Simulation summary

3C-SiC, C on the Si site adjacent to C on the Si site, 3C polytype, charge +1, Cs symmetry, atom: the defect's C with the longer distance to its nearest C, with 4 C as neighbours by r²SCAN → on-site force constant along the stiffest axis (all other atoms fixed) 26.5 eV/Å², intermediate principal value of the onsite force-constant tensor Φii (all other atoms clamped) 21.2 eV/Å², minimum principal value of the onsite force-constant tensor Φii (all other atoms clamped) 17.3 eV/Å²
Ga on Ti's site in amorphous TiB2, mean over sites by PBEsol on r2SCAN geometries (remark: not checked against measurements; a learned potential made the glass; some hops end in hardly any well; sites were chosen for an easy hop of the host's atom) → migration energy for exchange with a neighbouring Ti vacancy 0.75 eV
defect complex of an oxygen vacancy and an added fluorine atom near the a-HfO₂/a-SiO₂ heterointerface, at a depth of 5.5 Å in amorphous SiO₂ from interface 1 by HSE06 (remark: one site in one model) → total spin magnetization in charge state 0 1 Bohr magnetons, distance from the F atom to its nearest bonded neighbor, Si, in the 0 charge state 1.596 angstrom, IAO charge of the F atom, charge state 0 -0.52 e, largest Hirshfeld atomic magnetic moment, on Si, in charge state 0 0.50 Bohr magnetons
amorphous InGaZnO₄ with a low mass density of 5.53 g cm⁻³, In atom (with a share of the trapped electrons; neighbours O at 2.09, 2.10 and 2.18 Å; nearest metal In at 2.81 Å; 2.47 Å from the defect) at an O vacancy holding one H (charge -1; as H on metal; the missing O was bonded to 3 In and 1 Zn; nearest metals Zn at 2.1 Å, In at 2.3 Å, In at 2.5 Å, In at 2.5 Å and In at 2.8 Å) by r²SCAN (remark: a learned potential made the glass; it may ionize in a larger cell; metals trap two of the electrons, and in HSE06 such forms are almost never as stable as charge +1) → sphere-projected s population difference for the same atom (defective minus defect-free) 0.15
tetragonal (P42/nmc) HfO₂ with Se on 3.12% of the anion sites, no applied stress or strain, modeled with a Hf₃₂O₆₂Se₂ cell by GGA-PBEsol (remark: not checked against measurements; the tetragonal cell is distorted, and is tetragonal only on average) → computed band-gap energy (counting any defect levels) 2.7 eV
unpassivated InAs(110) surface, etch step *AsH + HF(g) → F (on 1 In) + *AsH-H (HF splitting its H-F bond; once the site has reacted with 1 HF), periodic slab with a lateral area of 1.57 nm² by r2SCAN+rVV10 (remark: the saddle covers only a later part of the step; so low a frequency is only rough) → lower bound on the imaginary frequency of the transition state 199 1/cm
gas-phase dissociation Ag(MeCp)⁺ → Ag + MeCp⁺ by ωB97M-V//ωB97X-D3(BJ) (remark: not checked against measurements; a ground state's spin is unsure) → dissociation energy D_0 2.64 eV
wz-AlN:B,Gd with 8.33% B and 8.33% Gd as percentages of all cation sites, stress-free, single Al₄₀B₄Gd₄N₄₈ special quasirandom structure, collective polarization reversal through the hexagonal-BN-like intermediate by GGA-PBEsol → half of the polarisation reversal 2P_s along the c-axis 130.0 μC/cm²
a free-standing (100) film of 8 cation layers cut from tetragonal (P42/nmc) HfO2, indexed on a 3.6 × 3.6 × 5.2 Å cell, with 1 × (O replaced by 2 F) on each face per 37 Å² cell by r2SCAN+rVV10 (remark: not checked against measurements; it may have no barrier to the lower form; only metastable) → average cation Bader charge in cation layer 1 from the surface (averaged over both surfaces) 2.65 e, average cation Bader charge in cation layer 2 from the surface (averaged over both surfaces) 2.68 e, average cation Bader charge in cation layer 3 from the surface (averaged over both surfaces) 2.67 e, average cation Bader charge in cation layer 4 from the surface (averaged over both surfaces) 2.67 e
initially bare rutile GeO2(110), after replacing 3.7 O per nm² by 2 Br each, 1.07 nm² cell by r2SCAN+rVV10 (remark: a rebuilt layer, which a real surface needn't reach; from a provisional projection; sensitive to the slab's thickness; this coverage is unstable against its neighbours, or a lower structure was missed) → initial-state average ICOHP of the back bonds to O left unbroken, for surface Ge that gains 1 added Br neighbors -5.35 eV, mean ICOHP of the intact Ge–O back bonds after modification, for surface Ge bonded to 1 added Br -5.64 eV
bixbyite In2O3 (space group Ia-3), Mg on In's site next to W on In's site, in its lowest form at each charge by HSE06 (remark: not checked against measurements) → relaxation volume in charge state +2 with the Fermi level at the valence band maximum -5.6 Å^3, ΔV_rel (q = +2, EF = EC) 6.2 Å^3, min. slope of formation energy vs. (001) biaxial tensile strain across orientational variants of the defect, q = +2, EF = VBM 52 meV/%, maximum dE_f/dε over defect orientations for biaxial tensile strain in the (001) plane, q = +2, EF at the VBM 73 meV/%, dE_f/dε for uniaxial stress ∥ [110] (ε > 0 in tension, q = +2, EF = E_VBM, min. over orientations) 11 meV/%, maximum strain derivative of the defect formation energy over orientations, uniaxial tension along [110], charge state +2, Fermi level at the VBM 28 meV/%
a-InGaZnO (In:Ga:Zn = 2:1:2), O atom (of a hydroxyl; neighbours Zn at 1.96 Å (which has 4 O), Zn at 1.96 Å (4 O), Zn at 2.19 Å (5 O); H at 0.978 Å; 0.98 Å from the defect) at interstitial H (charge +1; as a hydroxyl; nearest metals Zn at 2.4 Å, Zn at 2.5 Å, Zn at 2.5 Å, In at 2.6 Å and In at 3.0 Å), broadening = 1 eV, energy calibrated to expt. ZnO peak by LAK with a full core hole on r2SCAN geometries (remark: such values missed their lab check; a learned potential made the glass; includes a lasting rearrangement of the glass) → O K-edge absorption onset at a cross section of 0.25 Mb 533.77 eV, center of mass of the O K-edge XAS spectrum between 528 and 548 eV 539.52 eV, location of the 1st of 3 maxima in the O K-edge absorption cross-section 536.4 eV, O K-edge XAS peak position (peak 2 of 3) 537.9 eV, hν at O K-edge XAS peak 3 of 3 545.4 eV
substitutional Rh on the Ti site 4.5 Å below the Si-terminated C49-TiSi₂(021) surface, b the longest axis and a the shortest by r2SCAN+rVV10 on rescaled rev-vdW-DF2 geometries (remark: the same calculation in rev-vdW-DF2 missed its lab check on pure metals; the real surface would probably be partly covered by its own adatoms) → energy to replace one titanium atom with rhodium using the elemental solids as reservoirs 1.87 eV
TaSi₂ (space group P6₂22, no. 180), C40, tension ∥ [0001], all other σij = 0 by r²SCAN → true axial stress σt under 1% tensile strain 4.30 GPa, true axial stress σt under 2.5% tensile strain 9.98 GPa, true axial stress σt under 5% tensile strain 17.6 GPa, true axial stress σt under 7.5% tensile strain 23.4 GPa, true axial stress σt under 10% tensile strain 28.5 GPa, true axial stress σt under 12.5% tensile strain 32.7 GPa
an O vacancy with added 2 H near the interface of Al2O3 on In0.5Ga0.5As(110), 0.3 Å into the amorphous Al2O3 from interface 1, the upper (110) face of In0.5Ga0.5As against Al2O3 by HISS (remark: one site in one model; shallow levels aren't counted; includes a wider rearrangement of the stack) → stable charge from the valence band maximum to the conduction band minimum of In₀.₅Ga₀.₅As 2 e
VSi₂ (space group P6₂22, no. 180), one He atom captured by the Si monovacancy, He at Si vacancy, 7 Si and 5 V neighbours, vacancy formation included, He gas and elemental Si references by PBEsol on rescaled r2SCAN geometries (remark: not checked against measurements) → E_sol (no ZPE) 4.40 eV, solution energy with zero-point vibrational energy (ZPVE) evaluated at the r2SCAN level 4.49 eV
zinc blende Si₀.₅Ge₀.₅, Mn at an interstitial site, an ordered alloy, charge +2, spin 5/2, about Td symmetry, nucleus: Mn with 4 Si at 2.51 to 2.52 Å and 6 Ge at 2.83 Å, part of the defect and with the most spin by PBEsol on HSE06 geometries (remark: transition-metal guests' couplings missed their lab check; the orbital term is left out, and may be large) → isotropic hyperfine constant a of ⁵⁵Mn -69.2 MHz, uniaxial hyperfine parameter b of manganese-55 (defined by A∥ = a + 2b) 0.00 MHz
amorphous indium-gallium oxide (2:1 In:Ga), O atom (bonded to 3 In and 1 Ga; 2.49 Å from the defect) at an O vacancy with one H 4.3 Å away (charge -1; as H on metal; the missing O was bonded to 2 In and 1 Ga; the metals nearest to the vacant site are In at 1.8 Å, In at 2.0 Å, In at 2.2 Å, In at 2.3 Å and In at 3.8 Å) by r²SCAN (remark: not checked against measurements; a learned potential made the glass; it may ionize in a larger cell; metals trap two of the electrons, and in HSE06 such forms are almost never as stable as charge +1; without the cell's charged background, about 0.2 eV higher per unit of positive charge; with the core hole its sign may differ) → initial-state chemical shift of the O 1s binding energy from its mean in the defect-free film -0.20 eV, O 1s binding energy shift in the initial-state approximation, relative to the same atom without the defect -0.37 eV
α-cristobalite SiO₂(101) surface with 4.9 single silanols/nm², etch step (*O)3SiF + HF(g) + H2O(g) → (*O)2SiF2 + *OH + H2O(g) (HF breaking the Si-O back bond, with H2O as the proton's relay; biaxially strained by -2%), periodic slab with a lateral area of 1.57 nm² by rev-vdW-DF2//r2SCAN+rVV10 (remark: r2SCAN+rVV10 missed its lab check on barriers; a better way to the gas may need less) → largest forward energy span between any two states of the reaction profile, including desorption 1.57 eV
reaction Al(CH3)* → Al* + CH3* on Al-terminated Al3Ta(110) precovered with 9.3 C per nm², simulation cell of 1.4 nm² in the surface plane by rev-vdW-DF2 (remark: this method missed its lab check on clean surfaces' barriers; the surface itself rearranges; the layer rearranges into a lower form than its reference; the layer has a lower arrangement that the search missed; counts from the reactant's rearranged layer; the top may be too high, as its layer is in a higher form than the reactant's; the search may have missed a lower arrangement of the layer; may include a further rebuilding of the surface) → activation energy (Ea) relative to the adsorbed reactant state 0.01 eV
wurtzite GaN (space group P63mc), La on Ga's site, charge +1, 1 unpaired electron, no free-carrier scattering, averaged over directions by HSE06 (partly with r2SCAN force constants) + T-matrix and Boltzmann transport (remark: the same calculation in r2SCAN missed its lab check on dopants that give free carriers; the defect's scattering is probably a little low; leaves out scattering by the defect's spin or reorientation; rough, as it's largely extrapolated to long waves; rough, as its electronic state depends on the k-points) → lattice part of the thermal conductivity at 300 K with 1 × 10²¹ defects per cm³ 21.4 W m-1 K-1
the transition state of the gas-phase ligand exchange Sc(Me-amd)Cp2 + SiH2Cl2 → ScCp2Cl + SiH2ClN(C(CH3)(NCH3))(CH3), singlet path, step 1 of 2; Me-amd: N,N'-dimethylacetamidinate by ωB97X-D3(BJ) → r(Si–N) for the bond made in the reaction 1.86 angstrom, Si-N Mayer bond order (bond formed by the reaction) 0.80
Mg diffusing along the Ir(111)/TiN(111) CSL interface (Ti termination), 16:13 coincidence cell, rotation angle 13.9°, TiN strained by 0.8% and 0.8% by RPBE (remark: the same calculation in r2SCAN missed its lab check; an idealized interface) → energy of substitutional Mg relative to the lowest-energy Mg configuration there 0.00 eV
crystalline InGaZnO₄ (R3m) at a substitutional Y doping level of 1.4×10²¹/cm³ (Ga-site fraction 11.1%), layered Ga/Zn ordering, periodically repeated neutral impurities, r2SCAN lattice of the pure host crystal, spin-orbit coupling not included by r²SCAN (remark: not checked against measurements) → number of free carriers each dopant contributes to the host bands 0.00